DFT results

LiY₄Ru₃ (P4/mmm) was studied in r2SCAN, where its electrons per atom (filled shells, Y 4d) equals 2.1, its band centre from the Fermi level (filled shells, Y 4d) equals -1.74 eV, its electrons per atom (filled shells, Ru 4d) equals 7.5 and its band centre from the Fermi level (filled shells, Ru 4d) equals -1.57 eV.
NaLi₂LaP₂ (P3̄m1) was studied in r2SCAN, where its electron mass (in the ab plane) equals 0.45 m_e and its electron mass (along c) equals 0.91 m_e.
NaZnAlF6 (P-31c) was studied in r²SCAN + spin-orbit coupling, where its valence spin splitting equals 0.00 meV, its valence spin splitting coefficient α equals 0.00 eV Å, its conduction spin splitting equals 0.00 meV and its conduction spin splitting coefficient α equals 0.00 eV Å.
Within r2SCAN, magnesium metasilicate post-perovskite (Cmcm) is found to have an electron density of states mass of 0.40 m_e, an effective density of conduction states at 300 K of 6.4e+18 per cm³, a distance to the next conduction band of 2.19 eV, a hole mass of 2.6 m_e, a hole density of states mass of 6.9 m_e and an effective density of valence states at 300 K of 4.5e+20 per cm³.
C9H10NO12Tb (P-1) was studied in r²SCAN+rVV10, where its field gradient Vzz (N) equals -8.18 ×10²¹ V/m², its field gradient's asymmetry (N) equals 0.29, its quadrupole coupling size (N) equals 4.04 MHz and its highest NQR line (N) equals 3.32 MHz.
Within r2SCAN, AuIr(SO₄)₂ (C2/m) is found to have an electrons per atom (filled shells, O 2p) of 4.7 and a band centre from the valence band top (filled shells, O 2p) of -5.37 eV.
Within r²SCAN+rVV10, cubic antiperovskite Sr₃AsN is found to have a formation energy of -1.11 eV/atom.
Within HSE06, Tl₂CeCl₆ (P2₁/c) is found to have a calculated band gap of 2.58 eV.
Within r2SCAN, Ba₈PdAu₂ (C2/m) is found to have a mean Bader charge (Ba) of 0.72 e, a mean Bader charge (Pd) of -1.90 e and a mean Bader charge (Au) of -1.92 e.
Within r²SCAN+U, La3Ni2O7 (Cmcm) is found to have a colour CIELAB (L*) of 39, a colour CIELAB (a*) of 3, a colour CIELAB (b*) of -5 and a colour CIELAB (C*) of 6.
Within r²SCAN+rVV10, CsGdZnTe3 (Cmcm) is found to have an electron mass (along a) of 1.2 m_e, an electron mass (along c) of 3.2 m_e and an electron mass (along b) of 27 m_e.
YOsH₅ (Cmcm) was studied in r²SCAN shifted to the HSE06 gap, where its calculated onset above band gap equals 0.08 eV, its onset of direct absorption at 10 per μm equals 2.66 eV, its direct absorption at 589 nm equals 0.00 per μm and its efficiency of an ideal solar cell 0.5 μm thick by direct absorption equals 10.0 %.
TlInS (P2₁/m) was studied in HSE06, where its calculated band gap equals 0.19 eV.
ordered Sr₀.₅Ca₀.₅HfO₃ (Imm2) was studied in r2SCAN, where its calculated least direct gap with spin-orbit coupling equals 4.65 eV.
Within r2SCAN, Y₅Ga₂Al (I4/mcm) is found to have an electrons outside the atoms per formula unit of 0.04.
Within r²SCAN+rVV10, Ca₅CdSe₆ (C2/m) is found to have a volume of 25.3 Å³/atom.